Calculated properties

AuLiSe (P4/mmm) | PBEsol | density 7.014 g/cm³ | mean distance to the nearest neighbour 2.492 Å | lattice constant a 3.716 Å | lattice constant c 4.850 Å | mean distance from the Au site to its 2 nearest neighbours 2.425 Å